| crystal | case | method | remark | result |
|---|---|---|---|---|
| thermal ALD of Ni2Si on Ni-terminated δ-Ni2Si(100) (axes b < a < c) from Ni(CH2CHCH2)Cp, then SiH3CH3 | doses: 10 Pa for 2 s then 100 Pa for 10 s, with 5 s purges | a mean-field microkinetic model on r2SCAN+rVV10//rev-vdW-DF2 (worse than guessing on published processes) | this model missed its lab check; growth from the precursor alone may be false; the precursor already loosens a ligand as it lands; the model has no sink for the precursor's carbon, so any that stays limits growth; saturation is unsure, as dense layers rebuild the surface; no growth of Ni2Si, with solid C favoured; that may be false, as this functional puts deposition too far uphill | net number of Ni atoms deposited per unit area per cycle at 200 °C 0.00 atoms/nm²; net number of Si atoms deposited per unit area per cycle at 200 °C 0.00 atoms/nm²; net number of Ni atoms deposited per unit area per cycle at 300 °C 0.00 atoms/nm²; net number of Si atoms deposited per unit area per cycle at 300 °C 0.00 atoms/nm²; net number of Ni atoms deposited per unit area per cycle at 400 °C 0.00 atoms/nm²; net number of Si atoms deposited per unit area per cycle at 400 °C 0.00 atoms/nm² |
| thermally activated (plasma-free) ALD of NiSi2 on NiSi2(111) with Si termination, half-cycles in the order Ni(CH2CHCH2)2, SiH3N(CH3)2 | doses: 10 Pa for 2 s then 100 Pa for 10 s, with 5 s purges | a mean-field microkinetic model on rev-vdW-DF2 (worse than guessing on published processes) | this model missed its lab check; growth from the precursor alone may be false; the model has no sink for the precursor's carbon, so any that stays limits growth; saturation is unsure, as dense layers rebuild the surface; unlimited, CVD-like growth from an endless supply of gas, with solid C favoured | net number of Ni atoms deposited per unit area per cycle at 400 °C 810 atoms/nm²; net number of Si atoms deposited per unit area per cycle at 400 °C 1600 atoms/nm² |